Simulation summary

## SrGe2Se3 in P-3m1
r2SCAN results
calculated electronic band gap: 1.04 eV

## orthorhombic BiSbS3 in Pmn21
LDA results
calculated electronic band gap: 1.00 eV

## orthorhombic Ir2PdMg3 in Cmmm
MS0 results
calculated electronic band gap: 0.00 eV

## monoclinic MgZnPb2Br8 in C2/m, -4.5% [010] uniaxial strain
B1WC results
calculated electronic band gap: 3.28 eV

## rhombohedral gold cyanide in R3m
revM06 results
calculated electronic band gap: 6.11 eV

## rhombohedral Sc2GeSe4 in R-3m
r²SCAN+D3(BJ) results
calculated electronic band gap: 0.00 eV

## monoclinic PbCdBr2I2 in C2/m, [010], [001] shear strain component = +2.25%
HSE06+D3 results
calculated electronic band gap: 3.38 eV

## tetragonal Mg6SnAl in P4/mmm, in the unit cell of Mg6GaAl
HSE06 results
calculated electronic band gap: 0.00 eV

## cubic NbIrCu4 in F-43m
r2SCAN results
calculated electronic band gap: 0.00 eV

## monoclinic GaAl3As2BiSb in Cm
PBEsol0 results
calculated electronic band gap: 1.38 eV

## HfRh2Cu in P4/mmm
LDA results
calculated electronic band gap: 0.00 eV

## cubic lithium polonide in Fm-3m
DSH results
calculated electronic band gap: 3.25 eV

## trigonal In3Al3Sb2As4 in P3m1, at 2 GPa
PBEsol results
calculated electronic band gap: 0.26 eV

## rhombohedral Sn2STe in R-3m
HSE06 results
calculated electronic band gap: 0.00 eV

## trigonal GeZr2S3Se3 in P3m1, ε_biax = -0.75% in the (10-10) plane
HSE06 results
calculated electronic band gap: 0.55 eV

## tetragonal Mg3TiAg4 in P4/mmm
r²SCAN+D3(BJ)-ATM results
calculated electronic band gap: 0.00 eV

## tetragonal AgGa2PSe2 in I-4m2
evGW@r²SCAN results
calculated electronic band gap: 1.50 eV

## monoclinic OsHCl6 in C2/m, at 2 GPa
HSE06+D3(BJ) results
calculated electronic band gap: 1.68 eV

## tetragonal V3S2 in I4/mmm
HSE06 results
calculated electronic band gap: 0.00 eV

## rhombohedral Sn2Ge3SiN8 in R3m, +1.5% [0001] uniaxial strain
rMGGAC results
calculated electronic band gap: 2.23 eV

## trigonal RbLiZnO2 in P3m1
DD-r²SCANH results
calculated electronic band gap: 4.52 eV

## Au2ZnCl4 in I-42m
LDA results
calculated electronic band gap: 0.83 eV

## cubic BaCd4La in F-43m
r2SCAN results
calculated electronic band gap: 0.00 eV

## hexagonal Ta2Nb2VN5 in P-6m2
TM results
calculated electronic band gap: 0.00 eV